Computed values

Bi₂Se₃, nanosheet, bilayer, 0° twist, Se atop Bi; HSE06; ionization energy: 5.95 eV
InTe, sheet, two layers, parallel, Te over Te; PBE+D3(BJ); ionization energy: 5.18 eV
HfSe2, sheet, two layers, turned 180°, Se over a hollow; PBE+D3(BJ); ionization energy: 6.05 eV
PbCl2, sheet, two layers, parallel, Cl over Pb; PBEsol; ionization energy: 7.30 eV
Zn2PBr, sheet; r2SCAN (remark: doubtful); ionization energy: 4.45 eV
GaS, nanosheet, parallel bilayer, S-on-S stacking; PBE+D3(BJ); ionization energy: 6.10 eV
MoSeTe, sheet; HSE06@PBE (remark: doubtful); ionization energy: 5.60 eV
CuI, nanosheet, bilayer, 0° twist, I atop Cu; PBE+D3(BJ); ionization energy: 4.70 eV